At the DFT-r2SCAN level, tetragonal La5Tl3 (space group P4/ncc) shows a volume of 33.3 Å³/atom.

At the r²SCAN+rVV10 level, orthorhombic Mg4As2O (space group Pnma) shows a volume of 20.2 Å³/atom.

At the DFT-r2SCAN level, rhombohedral K3Sc4Zr8O8N8 (space group R3m) shows a volume of 13.3 Å³/atom.

At the DFT-r2SCAN level, orthorhombic YPd5Ag4 (space group Cmmm) shows a volume of 16.8 Å³/atom.

At the DFT-HSE06 level, triclinic Sr12Ta7IO32 (space group P1) shows a volume of 15.6 Å³/atom.

According to DFT-r2SCAN, monoclinic Si41C39 (space group Cm) has a volume of 10.5 Å³/atom.

According to DFT-r2SCAN, LiAuAl2 (space group Fm-3m) has a volume of 14.9 Å³/atom.

According to DFT-r2SCAN, trigonal YTh5 (space group P-3m1) has a volume of 32.3 Å³/atom.